Within RPBE, grain boundary diffusion of H along the Σ5 (310)[001] symmetric tilt grain boundary in fcc Al (remark: the same calculation in r2SCAN missed its lab check) is found to have an energy of the substitutional H above the most stable state of H there of 0.47 eV and an energy of the interstitial H above the most stable state of H there of 0.00 eV. Within r2SCAN meta-GGA, H diffusion along the Σ11 [1-10] symmetric tilt boundary with a (113) boundary plane in fcc Ag (remark: this method missed its lab check) is found to have an energy of the substitutional H above the most stable state of H there of 0.62 eV and an energy of the interstitial H above the most stable state of H there of 0.00 eV. Within RPBE, grain boundary diffusion of H along the Σ5 (310)[001] symmetric tilt grain boundary in fcc Ir (remark: the same calculation in r2SCAN missed its lab check) is found to have an energy of the substitutional H above the most stable state of H there of 0.97 eV and an energy of the interstitial H above the most stable state of H there of 0.00 eV.